According to DFT-PBE, LaBiAl<sub>2</sub>O<sub>6</sub> [#121] has a mean electron effective mass of 0.31 m_e.

According to DFT-PBE, SrBaTi2O6 [Amm2] has a formation energy of -3.15 eV/atom.

According to DFT-PBE, SnSi<sub>3</sub>C<sub>2</sub>Ge<sub>2</sub> [#8] has a volume of 16.9 Å³/atom.

At the BLYP level, LaYRh<sub>6</sub>Sn<sub>4</sub> [#191] shows a volume of 21.3 Å³/atom.

At the DFT (LDA) level, Co<sub>8</sub>SiGe<sub>3</sub> [#187] shows a computed band gap of 0.00 eV.

According to DFT (LDA), TiF [P42/mmc] (at 10 GPa) has a density of states within about 0.2 eV of the Fermi level of 0.991 states/eV per atom.

At the WC level, InAlO<sub>3</sub> [#161] (remark: doubtful: it includes the strain energy of another functional's geometry) shows a formation energy of -2.37 eV/atom.

At the PET-MAD-S 1.6 (machine-learned potential) level, Cd<sub>6</sub>S<sub>3</sub>SeTe<sub>2</sub> [#156] ((0001)-plane biaxial strain: +4.5%) shows an energy relative to the unstrained cell of 25.55 meV/atom and a mean in-plane stress, positive in tension of 2.960 GPa.